Calculated properties

formula, space group, system, theory, result
GeSi2Ti5, "Fmmm, No. 69", "As substitutional on Si, 1 in 8", HSE, average DOS within approximately ±0.4 eV of the Fermi level 0.716 states/eV per atom
AuCuPt4(110) surface, "P4/mmm, No. 123", 7.8 Å film, GGA-PBEsol, average DOS within approximately ±0.2 eV of the Fermi level 1.218 states/eV per atom
C8Nb3Ta4V, "P2/m, No. 10", "neutral vanadium on the Nb site (site 1 of 2), 32-atom cell", r2SCAN+SOC, average DOS within approximately ±0.4 eV of the Fermi level 0.379 states/eV per atom
Pd6Sb2P, P-62m, -, GGA-PBEsol, enthalpy of formation -0.4 eV/atom